First-principles data

Compound	Space group	Theory	Net magnetic moment [μB per atom]
FeCo$_7$	P$\bar{6}$m2	r²SCAN	1.89
U2NiHgSn2	P-6m2	PBEsol	0.82